Computed values

| Compound | Space group | System | Theory | Work function [eV] |
|---|---|---|---|---|
| ZnPdEr | No. 189 | (10-10) facet, terminated by half a plane of Zn over ZnPdEr | r2SCAN | 3.7 |
| CoFeB2 | No. 38 | (0 0 1) facet, terminated by Co over B | r2SCAN | 4.9 |
| Ni4Ti3Sb4 | No. 121 | (1 1 0) facet, terminated by TiNi2Sb2 over Ni | r2SCAN | 4.3 |
| Ni2UB2C | No. 139 | (1 0 1) facet, terminated by Ni over B | r2SCAN | 4.7 |
| Be12Mo | No. 139 | (1 0 1) facet, terminated by Be over MoBe4 | r2SCAN | 4.6 |
| SnSrBa2O | No. 74 | (1 2 1) facet, terminated by Ba (out of BaSr) over Sr (out of BaSr) and Ba2Sn2O2 | r2SCAN+rVV10 | 2.5 |
| Fe11Si | No. 65 | (1 0 0) facet, terminated by Fe11Si over Fe11Si | r2SCAN | 4.8 |
| Ti6O2N | P-31m | (10-10) surface, ending in Ti2O over Ti2N | r2SCAN | 3.2 |